Computed values

TiZrGe$_2$O$_8$ [#71], neutral vacant Zr site, 48-atom cell, from the pure elements | PBEsol | formation energy: 15.87 eV
Pd$_2$SrGe$_2$ [#139], neutral interstitial Sr, 25-atom cell, from the pure elements | LAK (remark: doubtful: it includes the strain energy of another functional's geometry) | formation energy: 5.20 eV